DFT results

compound & symmetry & system & theory & result \\
\hline
BaCaLa$_2$Ni & P4/mmm, tetragonal & - & r2SCAN meta-GGA & mean Bader charge (Ba) 0.52 e; mean Bader charge (Ca) 1.16 e; mean Bader charge (La) 0.21 e; mean Bader charge (Ni) -2.11 e \\
PbBi6PtI12 & R-3 & - & r2SCAN + SOC & valence spin splitting 0.00 meV; valence spin splitting coefficient α 0.00 eV Å; conduction spin splitting 0.00 meV; conduction spin splitting coefficient α 0.00 eV Å \\
Nb$_6$VRu$_5$ & Cmmm, orthorhombic & - & r2SCAN meta-GGA & formation energy -0.27 eV/atom \\
Co$_3$Mn$_3$Sn$_2$O$_{16}$ & Cm, monoclinic & - & r2SCAN+U & nearest neighbours (Co–O) 1.85 Å; nearest neighbours (Mn–O) 1.89 Å; nearest neighbours (Sn–O) 2.00 Å \\
C$_{12}$H$_{22}$F$_3$OP & Cc, monoclinic & - & HSE06 hybrid DFT & calculated least direct gap 5.12 eV; calculated band gap with spin-orbit coupling 5.11 eV \\
Sr$_2$In$_5$Sn$_4$ & C2/m, monoclinic & - & r2SCAN meta-GGA & colour CIELAB (L*) 85; colour CIELAB (a*) 1; colour CIELAB (b*) -1; colour CIELAB (C*) 1 \\
PuIr$_3$B$_2$ & P6/mmm, hexagonal & - & r2SCAN meta-GGA & plasma frequency 3.43 eV; rms Fermi velocity 4.41 ×10⁵ m/s; resistivity times mean free path 20.0 ×10⁻¹⁶ Ω m²; lowest plasma frequency 3.36 eV; highest plasma frequency 3.46 eV; resistivity times mean free path along best axis 16.9 ×10⁻¹⁶ Ω m² \\
Na2LiAs2 & C2/m & - & r2SCAN meta-GGA & permittivity at 633 nm (ε1) 5.8; permittivity at 633 nm (ε2) 1.6 \\
K$_2$MgBr$_6$ & C2/m, monoclinic & - & r2SCAN+rVV10 & interband ε2 (3 eV) 0.06; interband ε2 (5 eV) 0.12 \\
Y$_3$BBi & Cmmm, orthorhombic & - & r2SCAN+rVV10 & volume 25.7 Å³/atom \\
NpPt6B2 & P6/mmm & - & r2SCAN meta-GGA & nearest neighbours (Pt–B) 2.14 Å; nearest neighbours (Np–Pt) 3.11 Å \\
La$_2$MnScS$_5$ & Cmc2$_1$, orthorhombic & - & r2SCAN meta-GGA & electrons per atom (filled shells, S 3p) 4.7; band centre from the Fermi level (filled shells, S 3p) -4.62 eV \\
LaFeCo$_3$B & P6/mmm, hexagonal & - & r2SCAN meta-GGA & site moments (Fe) 2.94 μB; site moments (Co) 0.99 μB; site moments (B) -0.08 μB \\
CaSn(PO$_4$)$_2$ & C2/c, monoclinic & - & r2SCAN meta-GGA & field gradient Vzz (Ca) -3.14 ×10²¹ V/m²; field gradient's asymmetry (Ca) 0.69; quadrupole coupling size (Ca) 3.10 MHz; highest NQR line (Ca) 0.631 MHz; field gradient Vzz (Sn) -7.17 ×10²¹ V/m²; field gradient's asymmetry (Sn) 0.57 \\
MgPd$_6$Pt & P4/mmm, tetragonal & - & r2SCAN meta-GGA & mean Bader charge (Mg) 1.62 e; mean Bader charge (Pd) -0.23 e; mean Bader charge (Pt) -0.24 e \\
PbNpZrO$_6$ & P-31c, trigonal & - & r2SCAN meta-GGA & sizes of spin moments (with spin-orbit coupling, Np) 0.93 μB; net spin moment (with spin-orbit coupling) 0.94 μB per formula unit \\
Sr6CdHf(BO3)6 & R-3 & - & r2SCAN meta-GGA & shear modulus 42.3 GPa; Young's modulus 108 GPa; Poisson ratio 0.27; density 4.83 g/cm³; hydrostatic bulk modulus 77.1 GPa; universal anisotropy index 0.43 \\
MgV$_2$O$_4$ & I4$_1$/a, tetragonal & - & r2SCAN+U & mean Bader charge (Mg) 1.75 e; mean Bader charge (V) 1.93 e; mean Bader charge (O) -1.40 e \\
C$_{10}$H$_4$S$_4$ & C222$_1$, orthorhombic & - & r2SCAN+rVV10 & electron density of states mass 12 m_e; effective density of conduction states at 300 K 1e+21 per cm³; distance to the next conduction band 0.00 eV; hole mass 4.7 m_e; hole density of states mass 7.7 m_e; effective density of valence states at 300 K 5.4e+20 per cm³ \\
LiCeCu2P2 & P-3m1 & - & r2SCAN meta-GGA & states at the Fermi level 0.26 per eV per atom \\
SnWF$_5$ & C2/c, monoclinic & - & r2SCAN+U & electrons per atom (filled shells, F 2p) 5.6; band centre from the valence band top (filled shells, F 2p) -5.23 eV \\
Ca$_3$Ag$_3$AsP$_2$ & P-62m, hexagonal & - & r2SCAN meta-GGA & field gradient Vzz (As) 8.83 ×10²¹ V/m²; field gradient's asymmetry (As) 0.00; quadrupole coupling size (As) 66.4 MHz; highest NQR line (As) 33.2 MHz; field gradient Vzz (P) -5.16 ×10²¹ V/m²; field gradient's asymmetry (P) 0.00 \\
NaCl-type americium antimonide & - & 121Sb nuclear gamma resonance (NGR) spectrum & r2SCAN+rVV10 & isomer shift against InSb (Sb) 0.65 mm/s; quadrupole coupling (Sb) 1.37 mm/s; field gradient Vzz (Sb) -3.12 ×10²¹ V/m²; field gradient's asymmetry (Sb) 0.00 \\
CuPtTe$_4$ & P2/m, monoclinic & - & r2SCAN+rVV10 & calculated band gap with spin-orbit coupling 0.00 eV \\